| Compound | Symmetry | Method | Remark | Highest Γ-point phonon frequency [cm-1] |
|---|---|---|---|---|
| rhombohedral KIBr<sub>2</sub> | R-3m | SevenNet-0 (machine-learned potential) | without LO-TO splitting | 158 |
| tetragonal Y<sub>2</sub>MnAsO<sub>8</sub> | I-4m2 | PET-OMat-S (machine-learned potential) | without LO-TO splitting | 832 |
| rhombohedral Ca-Rh-Au compound Ca<sub>4</sub>RhAu<sub>3</sub> | R-3m | MACE-MPA-0 (machine-learned potential) | without LO-TO splitting | 193 |
| trigonal Ti-Ta-Nb-Ru compound Ti<sub>3</sub>TaNb<sub>2</sub>Ru<sub>6</sub> | P-3m1 | SevenNet-l3i5 (machine-learned potential) | without LO-TO splitting | 159 |
| tetragonal Mn-Fe-Ni compound MnFe<sub>2</sub>Ni | I4/mmm | MEAM (force field) | without LO-TO splitting | 250 |
| tetragonal Hf-V-Ru compound Hf<sub>5</sub>VRu<sub>4</sub> | P4/mmm | PET-OMat-S (machine-learned potential) | not the ground state; without LO-TO splitting | 223 |
| monoclinic Sb<sub>6</sub>SSe<sub>3</sub>Te<sub>5</sub> | Cm | SevenNet-0+D3(BJ) (machine-learned potential) | without LO-TO splitting | 181 |
| tetragonal In<sub>2</sub>AlAs<sub>2</sub>Sb | I-4m2 | DFT-PBEsol | without LO-TO splitting | 323 |
| orthorhombic molybdenum palladium silicide MoPd<sub>2</sub>Si<sub>3</sub> | Pmc2<sub>1</sub> | PET-OMAD-S (machine-learned potential) | without LO-TO splitting | 412 |
| RuCo4Si5 | P4/mmm | DFT-PBEsol | without LO-TO splitting | 459 |
| hexagonal ordered Hf<sub>0.5</sub>Ti<sub>0.5</sub>N | P6<sub>3</sub>/mmc | DFT-PBEsol | without LO-TO splitting | 634 |
| Mg2CuAl | P4mm | DFT-PBEsol | without LO-TO splitting | 258 |